an adatom of Ta on free-standing monolayer 2H-WSe2
functional: HSE06 hybrid DFT
remark: the same atoms are lower as another defect; such sites, shapes and spins missed their lab check
total spin magnetisation (q = +1): 0.0 Bohr magnetons
Ta–Se bond length to the nearest neighbor (q = +1): 2.41 Å
height of the Ta atom above the outermost atomic plane (q = +1): 0.19 Å
Bader charge of the Ta atom in charge state +1: 1.23 e
total spin magnetisation (q = 0): 1 Bohr magnetons
Ta–Se bond length to the nearest neighbor (q = 0): 2.42 Å